A Cl atom (bonded to Ta; Cl-Ta 2.28 Å; one of 2 alike) of intact adsorbed TaCl5 on Ir(111) with a quarter monolayer of O adsorbed at fcc hollows in a (2×2) pattern (adsorption density 0.98 nm⁻²) was studied in r2SCAN ΔSCF on r2SCAN+rVV10 geometries (remark: not checked against measurements; at best metastable, as a reacted form is lower; a bond of the surface opens), where its ΔE_B(Cl 2p3/2) + Φ(adsorbate-free surface), relative to the average over 5 Cl bonded to Ta in gaseous TaCl5 equals -2.08 eV, its initial-state part of the Cl 2p3/2 shift (relative to Cl bonded to Ta in gaseous TaCl5, a mean over 5 such atoms, after adding the adsorbate-free surface's work function) equals -0.52 eV and its final-state (screening) part of the Cl 2p3/2 shift (relative to Cl bonded to Ta in gaseous TaCl5, a mean over 5 such atoms, after adding the adsorbate-free surface's work function) equals -1.56 eV.